Simulation summary

| crystal | case | theory | remark | stable charge across the gap of amorphous InGaZnO4 [e] |
|---|---|---|---|---|
| V_O + 2 F near the a-SiO2/a-InGaZnO4 interface | within non-crystalline InGaZnO4, 1.2 Å from interface no. 2 | r2SCAN meta-GGA | one site in one model; shallow levels aren't counted | 0.00 |
| V_O + 2 H near the a-Al2O3/a-InGaZnO4 interface | within non-crystalline InGaZnO4, 0.7 Å from interface no. 2 | r2SCAN meta-GGA | one site in one model; shallow levels aren't counted; the passivant doesn't stay bonded at the defect; its depth differs with its charge | 4 |
| Si-on-Ga substitutional defect near the amorphous HfO2/amorphous InGaZnO4 heterointerface | within non-crystalline InGaZnO4, 2.8 Å from interface no. 1 | r2SCAN meta-GGA | one site in one model; shallow levels aren't counted | 1 |